When orthorhombic Cs₃Cl₂Br in Immm, orthorhombic is calculated with vdW-DF-cx, the mean atomic volume is 43.7 Å³/atom.